{"formula": "gaseous SiHCl2⁺", "case": "singlet, cation of: dichlorosilyl radical", "xc": "ωB97X-D3(BJ)", "harmonic normal-mode frequency no. 1 of 6 counted from the lowest [cm^-1]": 207, "harmonic normal-mode frequency no. 2 of 6 counted from the lowest [cm^-1]": 538, "harmonic normal-mode frequency no. 3 of 6 counted from the lowest [cm^-1]": 603, "harmonic normal-mode frequency no. 4 of 6 counted from the lowest [cm^-1]": 744, "harmonic normal-mode frequency no. 5 of 6 counted from the lowest [cm^-1]": 830, "harmonic normal-mode frequency no. 6 of 6 counted from the lowest [cm^-1]": 2371}
{"formula": "gaseous HfBr3⁺", "case": "singlet, cation of: hafnium tribromide", "xc": "ωB97X-D3(BJ)", "harmonic normal-mode frequency no. 1 of 6 counted from the lowest [cm^-1]": 53, "harmonic normal-mode frequency no. 2 of 6 counted from the lowest [cm^-1]": 71, "harmonic normal-mode frequency no. 3 of 6 counted from the lowest [cm^-1]": 71, "harmonic normal-mode frequency no. 4 of 6 counted from the lowest [cm^-1]": 286, "harmonic normal-mode frequency no. 5 of 6 counted from the lowest [cm^-1]": 322, "harmonic normal-mode frequency no. 6 of 6 counted from the lowest [cm^-1]": 322}